[HSE06-D3(BJ)//r²SCAN+rVV10] α-cristobalite SiO2(101) terminated by 4.9 non-geminal single silanol groups per nm², reaction O-V(C5H5)* + H2O → O-V(OH)* + CpH (co-reactant's ligand exchange; following O-H* + VCp2 → O-V(C5H5)* + CpH; the grafted V is bonded to one O and one OH of the surface), cell cross-section 1.63 nm² parallel to the surface (remark: r2SCAN+rVV10 missed its lab check on barriers; a lower path may exist): ΔE‡ (from the adsorbed state) = 1.30 eV, TS energy vs. separated reactants = 0.47 eV, reverse barrier height with respect to an intermediate = 0.84 eV, overall activation energy, largest rise from any state to a later one, with desorption included = 1.81 eV
[RPBE//r²SCAN+rVV10] β-Si3N4(0001) surface with 6.0 NH2/nm² and 6.0 NH/nm², reaction B-N-H* + Ti(NMe2)4 → B-N-Ti(NMe2)3* + HNMe2 (next cycle's ligand exchange; following N-H* + BCl3 → N-BCl2* + HCl and then N-BCl2* + NH3 → N-BCl(NH2)* + HCl and then N-BCl(NH2)* + NH3 → N-B(NH2)2* + HCl; the grafted B is bonded to one NH of the surface), calculated in a cell of 1.50 square nanometers (remark: r2SCAN+rVV10 missed its lab check on barriers): intrinsic activation energy (adsorbed state to transition state) = 1.16 eV, energy of the transition state with respect to the infinitely separated reactants = 1.59 eV, reverse barrier height measured from the adsorbed product state = 1.05 eV, overall activation energy (maximum energy increase from any state to any later state, including desorption) = 1.59 eV
[rev-vdW-DF2//r²SCAN+rVV10] Ge(111), with one H on each top Ge atom, etch step (*Ge)GeF3 + H2O(g) → *GeH + GeF3(OH)(g) (H2O breaking the last Ge-Ge back bond; once the site has reacted with 2 HF), 1.25 nm² cell (remark: r2SCAN+rVV10 missed its lab check on barriers): barrier height ΔE‡ above the adsorbed pre-reaction complex = 1.71 eV, E_TS (relative to separated reactants) = 1.41 eV
[rev-vdW-DF2//r²SCAN+rVV10] Si(100)-(2×1):H (one H per dimer atom), reaction Si-H* + GaEt3 → Si-Et* + GaHEt2 (ligand's swap with surface hydrogen), calculated in a cell of 1.18 square nanometers (remark: not checked against measurements): intrinsic activation energy (adsorbed state to transition state) = 1.07 eV, energy of the transition state with respect to the infinitely separated reactants = 0.43 eV, reverse barrier height measured from the adsorbed product state = 1.07 eV, overall activation energy (maximum energy increase from any state to any later state, including desorption) = 1.07 eV